{"formula": "Ti4RuNi3", "sg": "P4/mmm", "case": "Pt substituting for Ni (site 2 of 3), 1 in 12", "xc": "AM05", "remark": "doubtful: it includes the strain energy of another functional's geometry", "substitution energy [eV]": -0.9}
{"formula": "LaScSn6", "sg": "P4/mmm", "case": "neutral La vacancy defect, 32-atom host supercell, chemical potentials taken from the elemental phases", "xc": "PET-MAD-S 1.6 (machine-learned potential)", "formation energy [eV]": 2.9}
{"formula": "Ca3Cu7Zn2", "sg": "R-3m", "xc": "DFT-HSE06", "formation energy [eV per atom]": -0.1}
{"formula": "NbPt2", "sg": "Immm", "xc": "r²SCAN-L", "density of states within about 0.2 eV of the Fermi level [states/eV per atom]": 0.566, "mean Fermi velocity [10⁵ m/s]": 6.077}
{"formula": "W2Mo9", "sg": "C2/m", "case": "(001) surface, 10.9 Å film", "xc": "DFT-r2SCAN", "surface energy [J/m²]": 3.5}
{"formula": "Ta11MoMn4Ga8C8", "sg": "P3m1", "xc": "PBEsol+DMFT", "largest lasting moment of a d shell in the paramagnet [μB]": 0.879, "largest instantaneous moment of a d shell [μB]": 2.072}
{"formula": "LaZnSi", "sg": "I-4m2", "case": "neutral Zn vacancy defect, calculated in a cell of 30 atoms", "xc": "r²SCAN+SOC", "density of states within about 0.4 eV of the Fermi level [states/eV per atom]": 0.528}
{"formula": "scheelite scandium orthovanadate", "xc": "DFT-PBEsol", "remark": "doubtful", "hole mass (harmonic mean over directions) [m_e]": 1.744}
{"formula": "HfSnSe4", "sg": "P-3m1", "case": "Br substituting for Se (next to 3 Sn), 1 in 16", "xc": "r²SCAN+D3(BJ)", "lattice constant a [Å]": 3.798, "lattice constant c [Å]": 12.51, "mean distance from the doped site to its 3 nearest neighbours [Å]": 2.893, "change in volume per atom [%]": 1.268}
{"formula": "Ir2Ni", "sg": "Pnma", "case": "neutral Ir vacancy defect (site 1 of 2), Ir-rich case, periodic cell with 24 atoms", "xc": "rev-vdW-DF2", "remark": "doubtful: it includes the strain energy of another functional's geometry", "formation energy [eV]": 1.6}
{"formula": "BaOsF6", "sg": "R-3m", "case": "(11-20) face, 7.5 Å slab", "xc": "DFT-r2SCAN", "ionization potential [eV]": 5.6}
{"formula": "BaLaNO", "sg": "R3m", "case": "neutral Li interstitial, 28-atom host supercell, chemical potentials taken from the elemental phases", "xc": "DFT-PBEsol", "formation energy [eV]": 0.8}
{"formula": "Ta2Nb9", "sg": "C2/m", "case": "neutral Nb vacancy defect (site 3 of 5), Nb-rich case, periodic cell with 33 atoms", "xc": "DFT-PBEsol", "formation energy [eV]": 3.1}
{"formula": "Y2NiF8", "sg": "C2/m", "case": "(110) surface, 16.5 Å film", "xc": "DFT-PBEsol", "electron affinity [eV]": 3.8}
{"formula": "MgTe", "sg": "R3m", "case": "Bi substituting for Te (site 1 of 3), 1 in 21", "measured": "undoped MgTe (phase not stated): band gap 3.5 eV (approximate)", "xc": "DFT-HSE06", "computed widest gap near the Fermi level [eV]": 1.545, "computed gap between filled and empty levels [eV]": 0.858, "net spin moment of the cell [μB]": 1, "largest spin moment on one atom [μB]": 0.322}
{"formula": "La8SiGe5", "sg": "I-4", "case": "Ga on the Ge site (site 2 of 2), 1 in every 10 substituted", "xc": "DFT-PBEsol", "density of states within about 0.4 eV of the Fermi level [states/eV per atom]": 0.710}